First-principles data

[r2SCAN] NbY5N6 [C2/m]: Bader volume averaged over Y sites = 12.9 Å3, Bader volume averaged over Nb sites = 11.8 Å3, Bader volume averaged over N sites = 14.7 Å3
[r2SCAN] NpRh2Tl2S6 [C2/m]: VB1–VB2 splitting in the spin channel of the VBM = 0.11 eV